- SiHI2 adsorbate on a C54-type TiSi2(111) slab with Si termination and 1.7 preadsorbed C6H6 per nm², slab cell with a surface area of 1.82 nm²: rev-vdW-DF2 net adsorbate charge (Bader partitioning of the electron density) -0.51 e, adsorbate-induced work function change 0.48 eV, highest unscaled harmonic adsorbate frequency ω_max 2053 cm-1
- OOH* on CH2CHCH2-precovered Ru(0001), 2.9 CH2CHCH2 nm⁻², slab cell with a surface area of 1.02 nm²: rev-vdW-DF2 (remark: an adsorbed state may be short-lived) net adsorbate charge (Bader partitioning of the electron density) -0.62 e, adsorbate-induced work function change -0.16 eV, highest unscaled harmonic adsorbate frequency ω_max 3600 cm-1